Calculations on a nanosheet of CrSe2 (+4% uniaxial strain in its plane, at right angles to a shortest lattice vector) with r²SCAN yield a density of states N(E) averaged over approximately E_F ± 0.2 eV of 0.620 states/eV per atom, a degree of spin polarisation around E_F of 72.64 %, a maximum site-projected spin moment of 2.656 μ_B, a strain energy of 8.148 meV/atom and an in-plane uniaxial stress (+ tensile, − compressive) of 1.655 N/m.